CoFeY₂Ge₄ (P1) by r²SCAN+rVV10 (remark: doubtful: it includes the strain energy of another functional's geometry) => ΔE relative to the Amm2 configuration -18.14 meV atom⁻¹
ordered Ga₀.₅Al₀.₅BAs₂ (Imm2) by HSE06 hybrid DFT => ΔE relative to the Amm2 configuration 34.65 meV atom⁻¹
Cu₃NiRuCo₂ (Fmm2), I4mm ordering, 0% unlike pairs by MACE-MPA-0 (machine-learned potential) => ΔE relative to the Amm2 configuration -15.42 meV atom⁻¹
GaRuFe (P2₁/m) by r2SCAN meta-GGA (remark: doubtful: it includes the strain energy of another functional's geometry) => ΔE relative to the Amm2 configuration -79.22 meV atom⁻¹
LiPdSr₂As₂ (Pmmn) by DFT-LDA (remark: doubtful: it includes the strain energy of another functional's geometry) => ΔE relative to the Amm2 configuration 12.32 meV atom⁻¹
ordered Ti₂IrSi₁.₅Ge₀.₅ (Immm) by HSE12+SOC (remark: doubtful: it includes the strain energy of another functional's geometry) => ΔE relative to the Amm2 configuration -1.793 meV atom⁻¹
ordered Sc₀.₅In₀.₂₅Ga₀.₂₅N (Pm) by HSE06 hybrid DFT => ΔE relative to the Amm2 configuration -13.12 meV atom⁻¹
HfSi₃C₄ (P-43m), Imm2 ordering, 50% unlike pairs by RPA@r²SCAN => ΔE relative to the Amm2 configuration -0.317 meV atom⁻¹
Au₂VNb₃ (P1) by DFT-LDA (remark: doubtful: it includes the strain energy of another functional's geometry) => ΔE relative to the Amm2 configuration 8.871 meV atom⁻¹
GaSc2N3 (Cmcm), Cmcm order with 44% unlike pairs by r2SCAN meta-GGA => ΔE relative to the Amm2 configuration -27.89 meV atom⁻¹
Ga₂InBP₄ (Pm) by PET-OMAD-S (machine-learned potential) => ΔE relative to the Amm2 configuration -22.83 meV atom⁻¹
ordered In₀.₅Ga₀.₅BP₂ (C2), C2 ordered phase by TM (remark: doubtful: it includes the strain energy of another functional's geometry) => ΔE relative to the Amm2 configuration -11.13 meV atom⁻¹
ordered Nb₂MoSi₁.₅Ge₀.₅ (Imma) by HSE06 hybrid DFT (remark: doubtful: it includes the strain energy of another functional's geometry) => ΔE relative to the Amm2 configuration 2.282 meV atom⁻¹
B₂PN (P-6m2), Pmm2 ordering, 0% unlike pairs by HSE06 hybrid DFT (remark: doubtful: it includes the strain energy of another functional's geometry) => ΔE relative to the Amm2 configuration 421.8 meV atom⁻¹
Mg₆Ba₂Si₂Ge (Imm2) by HSE06 hybrid DFT (remark: doubtful: it includes the strain energy of another functional's geometry) => ΔE relative to the Amm2 configuration 0.055 meV atom⁻¹
GaScRbF₇ (Imma) by SCAN (remark: doubtful: it includes the strain energy of another functional's geometry) => ΔE relative to the Amm2 configuration -10.61 meV atom⁻¹
NiCoFe₂B₄ (Cm) by TM (remark: doubtful: it includes the strain energy of another functional's geometry) => ΔE relative to the Amm2 configuration -5.864 meV atom⁻¹
ordered In₀.₇₅Ga₀.₂₅P₀.₅As₀.₅ (Cmm2) by r2SCAN meta-GGA => ΔE relative to the Amm2 configuration -7.592 meV atom⁻¹
In₃AgAu₂Y₂Ca (Ima2) by HISS (remark: doubtful: it includes the strain energy of another functional's geometry) => ΔE relative to the Amm2 configuration -5.792 meV atom⁻¹
ordered Nb₂WSi₁.₅Ge₀.₅ (Immm) by SOGGA (remark: doubtful: it includes the strain energy of another functional's geometry) => ΔE relative to the Amm2 configuration -0.570 meV atom⁻¹